First-principles data

| formula | space group | system | functional | density of states within about 0.4 eV of the Fermi level [states/eV per atom] |
|---|---|---|---|---|
| TiMoSi | P31m | Nb substituting for Ti, 1 in 9 | hybrid DFT (HSE06) | 0.557 |